[r²SCAN+rVV10//rev-vdW-DF2] BH3 adsorbed on O-precovered Mo(110) with 10.7 O atoms per nm², A = 1.12 nm² (remark: the same calculation in rev-vdW-DF2 missed its lab check on clean surfaces; the layer rearranges into a higher form than its reference, and a lower one may exist; the layer has a lower arrangement that the search missed): change in adsorption energy from the clean surface (positive if weaker) = 0.77 eV
[r²SCAN+rVV10//rev-vdW-DF2] CH2OH adsorbed on Ru(0001) precovered with 1.9 (Cp) per nm², 1.59 nm² cell (remark: the same calculation in rev-vdW-DF2 missed its lab check on clean surfaces; the clean surface's cell may differ in width): change in adsorption energy from the clean surface (positive if weaker) = 0.19 eV